Calculated properties

CdZn5Se6 [C222], Ga substituting for Zn (site 1 of 3), 1 in 10 / SevenNet-0+D3(BJ) (machine-learned potential) / substitution energy E_sub 0.26 eV
LaCuIn [P31m], Sn substituting for In, 1 in 9 / BEEF-vdW (remark: doubtful: it includes the strain energy of another functional's geometry) / substitution energy E_sub -0.34 eV
D019 MoCo3, Pb_Co, 1/18 substitution / DFT (r2SCAN) (remark: doubtful) / substitution energy E_sub 2.81 eV
wurtzite ZnSe, Sn_Se, 1/18 substitution / DFT (r2SCAN) / substitution energy E_sub 4.09 eV
As1 Sb1 Se2 Y4 [P2/m], W_Sb, 1/4 substitution / MACE-MPA-0 (machine-learned potential) / substitution energy E_sub 5.81 eV
Cu2 Li1 Se4 Ta1 [P-42m], W_Ta, 1/4 substitution / hybrid DFT (HSE06) (remark: doubtful: it includes the strain energy of another functional's geometry) / substitution energy E_sub 2.68 eV
Ga7AlN5As3 [P3m1], Sn substituting for Ga (next to 1 N), 1 in 14 / SOGGA (remark: doubtful: it includes the strain energy of another functional's geometry) / substitution energy E_sub 1.90 eV
Bi1 Mg1 O3 [R3], Lu_Mg (site 2 of 2), 1/8 substitution / DFT (PBEsol) / substitution energy E_sub -2.41 eV
Ag3 Pd13 [Amm2], Au_Pd (site 5 of 7), 1/26 substitution / DFT (r2SCAN) / substitution energy E_sub -0.23 eV
Bi3 Sr5 [P63/mcm], Ge_Bi, 1/12 substitution / DFT (r2SCAN) / substitution energy E_sub 1.15 eV
Sr1 Zn11 [I41/amd], Hg_Zn (site 1 of 3), 1/22 substitution / optB88-vdW (remark: doubtful: it includes the strain energy of another functional's geometry) / substitution energy E_sub -0.01 eV
Ag1 F4 Pd1 [C2/c], Cl_F (2-fold site), 1/16 substitution / hybrid DFT (HSE06) (remark: doubtful: it includes the strain energy of another functional's geometry) / substitution energy E_sub 0.12 eV
O2 Si1 [Ama2], H_O (site 1 of 3), 1/32 substitution / optB88-vdW (remark: doubtful: it includes the strain energy of another functional's geometry) / substitution energy E_sub 6.49 eV
Ni2 Sc1 Zn10 [P-1], Ag_Ni, 1/4 substitution / DFT (PBEsol) / substitution energy E_sub 0.85 eV
CsCl-type FeSi, Pb_Si, 1/16 substitution / DFT (PBEsol) / substitution energy E_sub 5.27 eV
NiAs-type AlAs [P63/mmc], Cl substituting for As, 1 in 18 / hybrid DFT (HSE06) / substitution energy E_sub -1.03 eV
Al2 Ba2 Ca1 Pt7 [C2/m], Ga_Al, 1/6 substitution / DFT (r2SCAN) / substitution energy E_sub 0.64 eV
WO3 [P4/nmm], Ga substituting for W, 1 in 8 / DFT (r2SCAN) / substitution energy E_sub 8.10 eV
Au4 Ca3 [R-3], Zn_Au (site 1 of 3), 1/16 substitution / GAM (remark: doubtful: it includes the strain energy of another functional's geometry) / substitution energy E_sub 1.02 eV
Ba1 N1 Sn1 Sr2 [P2/m], Rb_Ba, 1/6 substitution / hybrid DFT (HSE06) / substitution energy E_sub 2.34 eV
Ca2LaAl9 [R-3m], Sr substituting for Ca, 1 in 8 / hybrid DFT (HSE06) / substitution energy E_sub 0.23 eV
Cu1 Nb2 Ni9 [P4/mmm], Au_Cu, 1/4 substitution / DFT (r2SCAN) / substitution energy E_sub 0.28 eV
As4 In6 P1 Sb1 [P3m1], Pb_In (site 4 of 6), 1/18 substitution / DFT (PBEsol) (remark: doubtful) / substitution energy E_sub 1.03 eV
CsPbBr3 [Cmcm], S substituting for Br (4-fold site), 1 in 18 / r2SCAN-L (remark: doubtful: it includes the strain energy of another functional's geometry) / substitution energy E_sub 2.45 eV